Computed values

r2SCAN run on SiC [F-43m], in biaxial tension in (110), equal strains in the plane, free along its normal finished: minimum phonon frequency over q-points commensurate with a small supercell at a biaxial strain of 14% (excluding acoustic modes at Γ, imaginary given as negative) = 6.89 THz